Q: What does DFT-HSE06 give for an N atom (bonded to 3 Si at 1.71 to 1.83 Å; 3.1 Å from the defect's centre; 0.4 Å into the Si from the interface) at an N vacancy with added 2 F (charge +1; 0.2 Å into the Si from the interface) in a stack of Si3N4 on Si(001) (remark: one small model of the interface)?
A: The IAO-derived net atomic charge q(N) in the ground state is -1.05 e.